Relaxed structures from a DFT study of a Ga vacancy near the interface of HfO2 on GaN(0001)

They can include metastable forms and reference structures, such as a clean host or a free molecule. Learned potentials proposed many of the starting structures, and made any amorphous part.

A periodic cell (Ga74H4Hf36N75O73, net moment 1 μB), relaxed in r2SCAN:
262
Lattice="11.4785 0 0 -0.4415 11.47 0 0.3635 -0.1144 23.3649" pbc="T T T"
N 6.721 0.463 0.066
N 0.592 1.692 0.142
N 8.921 2.653 0.08
N 5.75 3.467 0.079
N 10.269 7.901 0.073
N 0.995 10.309 0.095
N 2.557 4.054 0.158
N 10.955 4.768 0.166
N 4.869 6.444 0.159
N 1.847 7.084 0.215
N 7.013 8.669 0.201
N 4.161 9.392 0.189
N 3.652 1.051 0.303
N 8 5.678 0.272
N 9.336 10.987 0.285
Ga 0.548 8.486 0.707
Ga 8.841 9.12 0.68
Ga 2.799 10.659 0.737
Ga 8.48 0.897 0.787
Ga 5.384 1.693 0.829
Ga 10.703 2.97 0.816
Ga 7.527 3.838 0.791
Ga 4.353 4.637 0.758
Ga 1.229 5.316 0.841
Ga 9.823 6.154 0.828
Ga 5.842 10.121 0.822
Ga 0.113 0.003 0.939
Ga 2.249 2.271 0.917
Ga 3.556 7.679 0.938
Ga 6.636 6.899 0.968
N 8.456 0.813 2.744
N 4.427 4.63 2.747
N 0.498 8.45 2.702
N 8.881 9.191 2.689
N 2.722 10.732 2.728
N 0.058 0.011 2.842
N 5.363 1.597 2.77
N 2.259 2.309 2.839
N 10.659 3.049 2.791
N 7.554 3.861 2.759
N 1.335 5.366 2.79
N 9.76 6.15 2.781
N 5.819 10.03 2.773
N 6.654 6.904 2.865
N 3.567 7.679 2.851
Ga 6.694 0.33 3.415
Ga 3.601 1.035 3.413
Ga 8.884 2.584 3.418
Ga 5.777 3.381 3.405
Ga 2.677 4.111 3.423
Ga 11.061 4.848 3.427
Ga 8.011 5.628 3.439
Ga 1.771 7.158 3.405
Ga 10.208 7.946 3.374
Ga 7.131 8.727 3.39
Ga 4.048 9.488 3.392
Ga 0.968 10.201 3.4
Ga 9.306 10.963 3.39
Ga 0.49 1.801 3.469
Ga 4.876 6.385 3.452
N 10.189 7.927 5.339
N 7.124 8.706 5.342
N 4.031 9.47 5.334
N 0.933 10.207 5.349
N 9.311 10.975 5.345
N 6.68 0.298 5.358
N 3.584 1.046 5.363
N 0.481 1.81 5.409
N 8.87 2.578 5.381
N 5.774 3.358 5.363
N 2.683 4.108 5.375
N 11.069 4.859 5.385
N 7.998 5.624 5.388
N 4.891 6.4 5.402
N 1.776 7.151 5.36
Ga 11.52 0.008 5.991
Ga 8.446 0.781 6.01
Ga 5.351 1.562 5.995
Ga 2.255 2.321 6.018
Ga 10.633 3.086 6.047
Ga 7.538 3.842 6.025
Ga 4.438 4.606 6.01
Ga 1.354 5.365 6.03
Ga 9.766 6.15 6.021
Ga 6.686 6.929 5.973
Ga 3.538 7.703 5.953
Ga 0.461 8.434 6.003
Ga 8.883 9.2 6.015
Ga 5.792 9.973 5.983
Ga 2.697 10.723 5.987
N 11.516 0.011 7.938
N 5.354 1.555 7.94
N 6.681 6.933 7.938
N 3.519 7.702 7.902
N 5.792 9.955 7.913
N 2.682 10.707 7.913
N 8.449 0.761 7.96
N 2.252 2.329 7.968
N 10.63 3.085 8.01
N 7.517 3.831 7.989
N 4.431 4.636 7.98
N 1.354 5.353 7.989
N 9.75 6.137 7.98
N 0.44 8.424 7.95
N 8.888 9.195 7.971
Ga 4.874 6.464 8.352
Ga 3.58 1.012 8.538
Ga 6.67 0.251 8.577
Ga 0.487 1.778 8.587
Ga 8.855 2.54 8.597
Ga 5.724 3.339 8.618
Ga 7.98 5.627 8.579
Ga 1.779 7.159 8.555
Ga 7.118 8.732 8.608
Ga 4.028 9.459 8.629
Ga 0.922 10.206 8.561
Ga 9.339 10.967 8.637
Ga 2.68 4.106 8.68
Ga 11.069 4.883 8.681
Ga 10.172 7.908 8.668
N 3.589 0.977 10.446
N 5 6.658 10.386
O 1.541 7.092 10.396
N 6.708 0.231 10.512
N 7.937 5.595 10.529
N 4.078 9.48 10.492
N 0.915 10.174 10.497
N 0.467 1.732 10.554
N 8.831 2.513 10.568
N 5.682 3.305 10.576
N 2.622 4.018 10.64
N 10.137 7.879 10.65
N 7.156 8.771 10.559
N 9.366 10.966 10.606
N 11.02 4.854 10.653
Ga 5.349 1.433 11.113
Ga 2.261 2.176 11.079
Ga 10.626 3.042 11.079
Ga 7.468 3.793 11.068
N 4.207 6.153 11.093
Ga 0.453 8.431 11.121
Ga 2.729 10.617 11.066
Ga 8.422 0.695 11.171
Ga 6.864 7.029 11.167
Ga 5.719 9.951 11.233
Ga 11.571 -0.052 11.268
Ga 9.674 6.096 11.339
Ga 8.891 9.223 11.355
Ga 1.348 5.388 11.46
Ga 4.273 4.141 11.618
O 5.365 1.303 12.921
O 2.477 2.116 12.933
O 10.601 2.765 12.942
O 7.471 3.641 12.923
O 6.349 6.881 12.902
H 8.828 9.283 12.913
O 2.56 10.896 12.871
O 0.632 8.557 12.996
O 0.352 -0.024 13.149
O 8.322 0.615 13.104
O 9.002 6.144 13.126
O 5.734 9.945 13.118
O 3.337 7.829 13.33
O 4.698 4.289 13.372
Hf 1.643 6.987 13.794
Hf 0.745 1.864 13.93
Hf 8.821 2.46 13.904
Hf 3.953 0.758 14.099
Hf 6.787 5.245 14.098
Hf 5.098 8.085 14.153
Hf 1.285 10.098 14.337
O 0.022 5.822 14.592
Hf 6.966 10.967 14.601
O 5.139 6.209 14.87
O 8.82 4.146 15.024
Hf 9.577 6.2 15.039
O 6.855 8.928 14.978
O 1.956 0.748 15.175
O 1.517 3.244 15.165
O 3.158 10.386 15.166
Hf 4.055 4.478 15.335
O 2.521 5.872 15.333
O 10.443 1.822 15.373
O 5.696 0.265 15.519
O 1.4 8.201 15.498
O 7.818 1.713 15.588
O 4.191 2.34 15.592
O 7.608 6.376 15.737
O 6.074 4.077 15.779
O -0.081 10.184 15.821
O 8.582 10.624 15.895
Hf 0.771 4.79 16.199
O 9.767 7.912 16.237
O 4.285 8.335 16.2
Hf 10.67 0.131 16.659
Hf 6.102 2.077 16.725
Hf 7.795 8.628 16.684
O 10.048 5.189 16.774
Hf 4.283 10.314 16.844
Hf 2.532 1.96 16.916
Hf 9.361 3.095 16.884
Hf 2.908 7.114 17.003
O 2.592 4.1 17.109
O 4.53 5.577 17.179
Hf 0.044 8.569 17.175
O 6.316 10.036 17.166
O 0.799 6.444 17.427
Hf 6.672 5.407 17.487
O 0.871 1.16 17.64
O 7.537 3.422 17.625
O 11.4 3.563 17.566
O 3.554 0.337 17.728
O 2.041 8.833 17.913
O 9.804 1.435 18.032
O 6.761 7.417 18.027
O 10.654 10.187 18.174
O 6.171 0.808 18.322
O 4.326 2.634 18.252
Hf 10.476 5.608 18.743
O 8.485 5.831 18.678
O 8.271 9.4 18.673
Hf 3.686 4.545 18.854
O 4.482 9.799 18.872
O 3.083 6.603 19.011
O 10.698 7.612 19.084
Hf 11.523 2.302 19.203
O 5.764 4.785 19.247
Hf 6.47 10.438 19.167
O 1.916 3.273 19.438
Hf 4.373 0.944 19.636
O 10.062 3.771 19.583
Hf 2.915 8.849 19.729
Hf 7.938 7.475 19.805
Hf 9.72 10.401 19.93
O 11.451 0.545 20.298
O 8.435 0.088 20.391
O 2.5 10.676 20.413
O 6.522 8.864 20.492
O 5.816 -0.05 20.747
O 5.56 2.383 20.741
O 1.491 7.91 20.922
O 3.841 4.646 21.002
O 9.922 5.95 20.984
O 9.142 8.658 20.974
O 2.843 1.549 21.107
O 1.221 5.268 21.116
O 4.085 7.842 21.076
O 7.913 3.38 21.229
Hf 6.086 4.306 21.175
O 6.863 6.37 21.206
O 11.263 9.8 21.171
O 11.52 2.845 21.303
Hf 10.956 7.746 21.266
Hf 7.167 1.264 21.456
Hf 1.971 3.38 21.542
Hf 1.488 -0.091 21.556
Hf 9.912 3.982 21.634
Hf 2.714 6.413 21.583
Hf 5.791 8.007 22.102
H 8.228 5.797 22.648
H 9.772 10.917 22.636
H 3.973 1.056 22.653

A periodic cell (Ga74H4Hf36N75O73, charge -3), relaxed in r2SCAN:
262
Lattice="11.4785 0 0 -0.4415 11.47 0 0.3635 -0.1144 23.3649" pbc="T T T"
N 6.709 0.395 0.084
N 8.936 2.575 0.064
N 5.778 3.327 0.074
N 2.56 3.949 0.102
N 10.97 4.708 0.139
N 4.894 6.343 0.093
N 1.825 7.003 0.115
N 10.236 7.857 0.1
N 0.982 10.231 0.113
N 0.551 1.558 0.179
N 6.987 8.613 0.208
N 4.156 9.323 0.209
N 8.002 5.614 0.265
N 9.315 10.902 0.326
N 3.657 0.946 0.365
Ga 4.368 4.53 0.708
Ga 0.547 8.406 0.702
Ga 8.801 9.056 0.731
Ga 8.471 0.821 0.784
Ga 10.719 2.89 0.806
Ga 7.54 3.761 0.776
Ga 1.258 5.241 0.788
Ga 9.828 6.089 0.826
Ga 5.827 10.055 0.846
Ga 2.783 10.565 0.768
Ga 5.381 1.588 0.881
Ga 2.233 2.176 0.884
Ga 6.618 6.835 0.937
Ga 3.549 7.572 0.867
Ga -0.352 11.356 0.992
N 8.458 0.736 2.748
N 7.566 3.788 2.745
N 4.434 4.541 2.705
N 1.346 5.292 2.748
N 0.501 8.365 2.699
N 8.867 9.111 2.723
N 5.365 1.508 2.806
N 2.255 2.229 2.818
N 10.667 2.978 2.776
N 9.764 6.077 2.773
N 6.651 6.827 2.837
N 3.564 7.588 2.795
N 5.813 9.947 2.795
N 2.715 10.638 2.754
N -0.389 11.389 2.882
Ga 6.702 0.243 3.436
Ga 3.591 0.95 3.417
Ga 8.894 2.509 3.415
Ga 5.787 3.305 3.399
Ga 2.682 4.031 3.405
Ga 11.075 4.778 3.418
Ga 8.007 5.562 3.434
Ga 4.871 6.304 3.427
Ga 1.784 7.077 3.407
Ga 10.211 7.869 3.39
Ga 7.117 8.634 3.421
Ga 4.04 9.385 3.408
Ga 0.967 10.111 3.434
Ga 9.296 10.886 3.425
Ga 0.493 1.724 3.471
N 5.797 3.274 5.343
N 10.196 7.862 5.345
N 6.693 0.206 5.365
N 3.583 0.96 5.357
N 0.489 1.736 5.401
N 8.893 2.499 5.366
N 2.688 4.036 5.351
N 11.076 4.797 5.367
N 7.994 5.566 5.374
N 4.888 6.32 5.359
N 1.791 7.085 5.358
N 7.115 8.612 5.365
N 4.025 9.372 5.351
N 0.934 10.133 5.374
N 9.313 10.898 5.369
Ga 8.451 0.711 6.029
Ga 5.356 1.473 5.978
Ga 2.265 2.247 6.013
Ga 7.569 3.777 6.006
Ga 4.459 4.537 5.997
Ga 1.36 5.304 6.044
Ga 9.763 6.083 6.032
Ga 6.648 6.835 6.027
Ga 3.561 7.596 6.026
Ga 0.471 8.356 6.036
Ga 8.874 9.12 6.042
Ga 5.786 9.884 6.011
Ga 2.703 10.641 6.02
Ga 11.083 11.413 6.022
Ga 10.654 3.024 6.055
N 5.367 1.441 7.903
N 2.272 2.251 7.95
N 7.587 3.767 7.944
N 4.484 4.511 7.915
N 5.779 9.873 7.93
N 2.684 10.644 7.942
N 11.52 -0.032 7.965
N 8.457 0.698 7.967
N 10.671 3.032 7.996
N 1.365 5.304 7.982
N 9.741 6.096 7.967
N 6.625 6.836 7.973
N 3.551 7.587 7.955
N 0.438 8.375 7.97
N 8.863 9.133 7.988
Ga 5.81 3.218 8.52
Ga 6.679 0.162 8.592
Ga 3.599 0.956 8.572
Ga 0.518 1.743 8.622
Ga 8.91 2.479 8.599
Ga 2.719 4.04 8.603
Ga 7.973 5.578 8.606
Ga 4.84 6.299 8.639
Ga 7.086 8.628 8.635
Ga 0.92 10.154 8.605
Ga 11.075 4.858 8.736
Ga 1.774 7.118 8.661
Ga 10.166 7.856 8.69
Ga 4.013 9.359 8.675
Ga 9.34 10.901 8.662
N 5.942 3.072 10.431
N 6.738 0.139 10.523
N 3.61 1.006 10.486
N 2.904 4.046 10.524
N 7.846 5.589 10.541
N 1.644 7.164 10.527
N 4.04 9.5 10.528
N 0.894 10.189 10.536
N 0.564 1.773 10.593
N 8.929 2.42 10.557
N 10.852 4.844 10.609
N 4.761 6.132 10.573
N 10.109 7.876 10.649
N 7.059 8.628 10.572
N 9.372 10.902 10.623
Ga 7.623 3.743 11.017
Ga 5.401 1.36 11.143
Ga 2.367 2.321 11.127
Ga 10.695 3.08 11.082
Ga 4.735 4.294 11.135
Ga 6.469 6.876 11.106
Ga 2.705 10.643 11.088
Ga 8.446 0.648 11.159
Ga 2.763 5.906 11.168
Ga 0.435 8.412 11.16
Ga 5.706 9.885 11.232
Ga 11.575 -0.019 11.28
Ga 9.612 6.087 11.301
Ga 8.806 9.127 11.352
O 7.577 3.673 12.89
H 8.733 9.271 12.905
O 2.507 11.026 12.887
O 5.414 1.256 12.969
O 2.559 2.334 13.019
O 10.634 2.815 12.954
O 4.982 4.24 13.008
O 2.494 5.439 13
O 6.345 6.967 12.96
O 8.343 0.637 13.094
O 9.042 6.183 13.118
O 0.529 8.618 13.06
O 5.692 9.981 13.124
O 0.356 0.098 13.165
O 3.225 8.185 13.519
Hf 8.856 2.489 13.886
Hf 1.607 7.079 13.872
Hf 0.771 1.971 13.959
Hf 6.641 5.211 14.021
Hf 3.922 0.845 14.137
Hf 5.074 8.122 14.163
Hf 1.275 10.16 14.322
Hf 3.617 4.48 14.472
O 11.458 5.939 14.649
Hf 6.871 11.096 14.554
O 4.821 6.131 14.667
O 8.899 4.153 15.04
Hf 9.483 6.219 15.019
O 6.77 9.054 15.017
O 1.897 0.866 15.199
O 1.563 3.453 15.19
O 3.092 10.521 15.233
O 10.47 1.897 15.386
O 5.614 0.409 15.538
O 7.778 1.77 15.533
O 4.054 2.522 15.486
O 2.442 5.965 15.492
O 7.485 6.388 15.62
O 1.4 8.266 15.57
O 6.004 4.161 15.697
O -0.123 10.21 15.8
O 8.548 10.746 15.858
O 9.7 7.976 16.231
O 4.303 8.458 16.219
Hf 0.726 4.957 16.309
Hf 10.708 0.212 16.639
Hf 6.014 2.274 16.637
Hf 7.822 8.88 16.65
O 9.968 5.254 16.85
Hf 9.346 3.16 16.879
Hf 4.239 10.469 16.876
Hf 2.517 2.214 16.99
Hf 2.966 7.231 17.006
Hf -0.012 8.626 17.168
O 6.266 10.195 17.196
O 4.632 5.878 17.299
O 2.426 4.326 17.377
Hf 6.667 5.511 17.386
O 0.842 1.221 17.559
O 7.507 3.51 17.559
O 11.39 3.62 17.598
O 0.64 6.581 17.568
O 3.53 0.544 17.735
O 6.885 7.542 17.925
O 1.989 8.926 17.934
O 9.797 1.464 18.039
O 4.447 2.872 18.098
O 10.621 10.243 18.191
O 6.082 0.937 18.322
O 8.205 9.601 18.69
Hf 3.818 4.766 18.78
Hf 10.411 5.65 18.833
O 8.423 5.826 18.8
O 4.416 9.88 18.878
O 3.063 6.755 19.075
Hf 11.532 2.28 19.171
O 5.865 4.912 19.248
O 10.339 7.682 19.157
Hf 6.382 10.606 19.191
O 2.163 2.708 19.34
Hf 4.327 1.227 19.586
O 10.079 3.75 19.629
Hf 7.951 7.62 19.69
Hf 2.852 8.97 19.736
Hf 9.642 10.514 19.95
O 11.397 0.597 20.318
O 8.355 0.222 20.445
O 2.318 10.728 20.4
O 6.44 8.952 20.452
O 5.703 0.124 20.75
O 5.555 2.564 20.674
O 1.349 5.123 20.681
O 1.319 7.912 20.843
O 3.893 4.73 20.952
O 9.019 8.796 21.039
Hf 6.146 4.468 21.139
O 10.069 5.914 21.085
O 3.993 7.929 21.136
O 6.919 6.489 21.171
O 11.68 2.871 21.29
O 7.929 3.468 21.271
Hf 10.811 7.861 21.305
O 11.154 9.895 21.251
O 2.958 1.499 21.359
Hf 2.146 3.353 21.408
Hf 2.606 6.454 21.385
Hf 7.077 1.389 21.518
Hf 1.419 -0.022 21.635
Hf 9.99 3.945 21.655
Hf 5.789 8.026 22.045
H 8.266 5.737 22.639
H 3.98 0.935 22.71
H 9.782 10.777 22.679

A periodic cell (Ga74H4Hf36N75O73, charge +2, net moment 1 μB), relaxed in r2SCAN:
262
Lattice="11.4785 0 0 -0.4415 11.47 0 0.3635 -0.1144 23.3649" pbc="T T T"
N 8.927 2.581 0.048
N 6.722 0.407 0.065
N 0.575 1.584 0.136
N 5.77 3.373 0.059
N 2.56 3.977 0.132
N 10.973 4.715 0.143
N 4.892 6.367 0.118
N 10.272 7.856 0.081
N 0.999 10.242 0.112
N 1.848 7.022 0.188
N 7.017 8.615 0.206
N 4.171 9.328 0.206
N 3.654 0.971 0.315
N 8.017 5.62 0.257
N 9.331 10.914 0.309
Ga 4.366 4.554 0.722
Ga 0.558 8.425 0.711
Ga 8.836 9.059 0.699
Ga 2.799 10.584 0.743
Ga 8.482 0.827 0.779
Ga 5.384 1.611 0.84
Ga 10.713 2.896 0.78
Ga 7.542 3.77 0.765
Ga 1.248 5.254 0.816
Ga 9.838 6.101 0.819
Ga 5.85 10.069 0.827
Ga 2.239 2.191 0.884
Ga 6.641 6.837 0.944
Ga 3.57 7.599 0.912
Ga -0.336 11.38 0.961
N 8.458 0.736 2.744
N 7.561 3.785 2.74
N 4.432 4.545 2.721
N 0.504 8.367 2.718
N 8.882 9.112 2.706
N 2.721 10.652 2.739
N 5.362 1.514 2.778
N 2.254 2.228 2.821
N 10.663 2.974 2.771
N 1.342 5.293 2.781
N 9.768 6.075 2.777
N 6.661 6.829 2.847
N 3.571 7.595 2.84
N 5.824 9.955 2.779
N -0.386 11.397 2.862
Ga 6.699 0.254 3.415
Ga 3.597 0.956 3.404
Ga 8.887 2.506 3.397
Ga 5.785 3.3 3.381
Ga 2.682 4.024 3.387
Ga 11.064 4.767 3.403
Ga 8.013 5.551 3.415
Ga 4.887 6.299 3.417
Ga 1.781 7.077 3.397
Ga 10.209 7.869 3.371
Ga 7.13 8.648 3.388
Ga 4.054 9.411 3.374
Ga 0.971 10.124 3.401
Ga 9.301 10.887 3.397
Ga 0.488 1.721 3.455
N 5.778 3.266 5.343
N 7.121 8.622 5.348
N 4.033 9.391 5.327
N 6.679 0.213 5.361
N 3.576 0.955 5.366
N 0.474 1.719 5.406
N 8.866 2.49 5.367
N 2.679 4.016 5.358
N 11.068 4.772 5.388
N 8.001 5.54 5.371
N 4.904 6.305 5.376
N 1.787 7.065 5.404
N 10.186 7.845 5.351
N 0.929 10.121 5.36
N 9.307 10.889 5.358
Ga 3.591 7.622 5.909
Ga 8.441 0.696 6.005
Ga 5.348 1.473 5.981
Ga 2.248 2.228 5.997
Ga 10.62 2.988 6.02
Ga 7.538 3.758 5.999
Ga 4.444 4.511 5.965
Ga 1.353 5.252 5.983
Ga 9.755 6.067 6.004
Ga 6.692 6.842 5.957
Ga 0.445 8.366 5.979
Ga 8.874 9.12 6.022
Ga 5.792 9.892 5.979
Ga 2.693 10.63 5.986
Ga 11.072 11.388 5.996
N 5.339 1.455 7.934
N 4.431 4.524 7.927
N 6.683 6.843 7.926
N 3.581 7.611 7.895
N 5.777 9.867 7.916
N 2.661 10.595 7.92
N 8.44 0.668 7.964
N 2.232 2.243 7.957
N 10.609 2.984 7.993
N 7.515 3.747 7.965
N 9.737 6.056 7.976
N 0.442 8.322 7.995
N 8.886 9.106 7.989
N 11.07 11.371 7.956
N 1.356 5.257 8.07
Ga 1.825 7.081 8.228
Ga 4.905 6.319 8.353
Ga 3.554 0.911 8.502
Ga 6.664 0.157 8.568
Ga 0.467 1.68 8.567
Ga 8.825 2.449 8.587
Ga 5.73 3.247 8.586
Ga 11.006 4.77 8.619
Ga 7.964 5.536 8.574
Ga 7.101 8.643 8.602
Ga 0.915 10.115 8.618
Ga 2.739 3.978 8.66
Ga 10.153 7.817 8.689
Ga 4.027 9.39 8.658
Ga 9.324 10.882 8.659
N 3.524 0.889 10.405
N 4.919 6.428 10.379
N 6.687 0.128 10.526
N 0.422 1.639 10.527
N 5.684 3.202 10.517
N 7.91 5.517 10.527
N 4.028 9.406 10.525
N 8.787 2.433 10.561
N 10.966 4.745 10.625
N 7.091 8.666 10.551
N 0.884 10.04 10.568
N 9.328 10.884 10.638
N 2.712 3.921 10.67
N 10.111 7.787 10.665
Ga 5.313 1.318 10.987
N 3.906 6.433 10.96
Ga 2.197 2.061 11.075
Ga 10.566 2.911 11.068
Ga 7.428 3.718 11.072
Ga 1.301 5.092 11.052
Ga 6.759 6.917 11.145
Ga 2.7 10.549 11.117
Ga 8.388 0.628 11.208
Ga 5.681 9.864 11.267
Ga 11.09 11.347 11.319
Ga 9.609 6.029 11.358
Ga 0.3 8.399 11.365
Ga 8.81 9.135 11.36
O 1.256 6.741 11.775
Ga 4.354 3.627 11.888
O 4.946 1.84 12.726
O 2.31 2.334 12.903
O 10.554 2.798 12.932
O 7.415 3.678 12.941
O 6.305 6.988 12.894
H 8.786 9.192 12.913
O 2.54 11.046 12.879
O 8.244 0.669 13.13
O 8.943 6.134 13.13
O 5.669 10.105 13.146
O 0.33 0.059 13.179
O 0.45 8.747 13.189
O 4.682 4.553 13.389
O 3.281 8.086 13.419
Hf 1.615 7.167 13.825
Hf 8.778 2.523 13.938
Hf 0.671 1.937 13.991
Hf 6.787 5.37 14.074
Hf 3.91 0.871 14.158
Hf 5.076 8.21 14.194
Hf 1.292 10.221 14.405
O 0.053 5.85 14.5
Hf 6.974 11.04 14.689
O 5.18 6.357 14.924
O 6.879 8.994 14.949
O 8.856 4.201 15.037
Hf 9.606 6.261 15.036
O 2.023 0.85 15.146
O 3.189 10.486 15.184
O 1.458 3.283 15.257
O 2.525 5.984 15.301
O 5.665 0.434 15.446
O 10.429 1.887 15.396
Hf 4.091 4.626 15.384
O 1.421 8.3 15.539
O 7.83 1.763 15.618
O 4.152 2.488 15.579
O 7.654 6.458 15.718
O 6.107 4.182 15.765
O -0.037 10.296 15.893
O 8.62 10.667 15.893
Hf 0.787 4.903 16.202
O 9.799 7.987 16.213
O 4.291 8.464 16.235
Hf 10.664 0.199 16.707
Hf 6.085 2.197 16.745
Hf 7.833 8.705 16.657
O 10.089 5.276 16.762
Hf 9.386 3.182 16.907
Hf 4.3 10.457 16.865
Hf 2.532 2.126 16.991
Hf 2.914 7.229 17.013
O 2.619 4.274 17.111
O 6.346 10.17 17.092
O 4.582 5.697 17.191
Hf 0.043 8.645 17.225
O 0.807 6.551 17.434
Hf 6.717 5.494 17.476
O 0.853 1.24 17.579
O 7.554 3.499 17.624
O 11.445 3.699 17.627
O 3.547 0.474 17.758
O 6.798 7.508 17.997
O 2.029 8.916 17.951
O 9.815 1.52 18.059
O 4.444 2.784 18.169
O 10.637 10.255 18.213
O 6.139 0.847 18.278
O 8.517 5.889 18.68
O 8.261 9.489 18.669
Hf 3.752 4.657 18.843
Hf 10.514 5.649 18.781
O 4.5 9.843 18.847
O 3.107 6.684 19.009
O 10.662 7.673 19.091
Hf 11.542 2.333 19.195
Hf 6.466 10.514 19.158
O 2.066 3.102 19.322
O 5.807 4.902 19.251
O 10.069 3.791 19.595
Hf 4.385 1.072 19.652
Hf 7.952 7.56 19.769
Hf 2.931 8.935 19.752
Hf 9.704 10.48 19.966
O 11.477 0.587 20.296
O 8.419 0.165 20.4
O 2.496 10.73 20.443
O 6.511 8.927 20.487
O 5.807 0.04 20.727
O 5.597 2.476 20.686
O 1.29 5.245 20.91
O 1.466 7.953 20.905
O 3.872 4.691 20.984
O 10.006 5.962 20.995
O 9.124 8.718 20.984
O 4.081 7.876 21.082
O 2.913 1.569 21.187
O 7.936 3.449 21.245
Hf 6.129 4.392 21.172
O 6.916 6.429 21.186
O 11.23 9.867 21.227
O 11.615 2.889 21.276
Hf 10.935 7.814 21.278
Hf 7.164 1.339 21.493
Hf 2.073 3.404 21.468
Hf 2.688 6.458 21.519
Hf 1.482 -0.044 21.605
Hf 9.961 3.993 21.633
Hf 5.814 8.009 22.082
H 8.256 5.757 22.636
H 3.99 0.968 22.663
H 9.794 10.814 22.662
